First-principles data

transition state for the gas-phase protolysis reaction SiBrI3 + HI → SiI4 + HBr, singlet PES by ωB97X-D3(BJ) => H-Br distance (forming bond) 1.55 Å, H-Br Mayer bond order (forming bond) 0.66